Simulation summary

- CrMnO4 (#11), -1.6% uniaxial strain along [001]: PBEsol net magnetization 0.83 Bohr magnetons per atom; vs experimental value: unstrained Mn0.5Cr0.5O2 (alloy, orthorhombically distorted rutile, CaCl2 type, Pnnm): saturation moment per atom 0.107 μB